{"compound": "C2NbSc", "space_group": "No. 194", "method": "r²SCAN", "Sc 3d partial density of states at the Fermi level per eV per Sc atom": 0.13, "Nb 4d partial density of states at the Fermi level per eV per Nb atom": 0.24, "C 2p partial density of states at the Fermi level per eV per C atom": 0.13}
{"compound": "Cu2TiSe3", "space_group": "C2/m", "method": "r²SCAN", "shear modulus G [GPa]": 29.0, "Young's modulus [GPa]": 74.0, "lateral contraction ratio ν": 0.28, "density [g/cm³]": 5.83, "bulk modulus B [GPa]": 51.9, "universal anisotropic index": 0.46}